Computed values

TiV3O6 (R3m) by MGGAC -> electronic density of states near the Fermi level (within about 0.4 eV) 0.393 states/eV per atom
SnInNi6 (P-6m2), neutral interstitial B atom, 24-atom cell by vdW-DF2 -> electronic density of states near the Fermi level (within about 0.4 eV) 0.718 states/eV per atom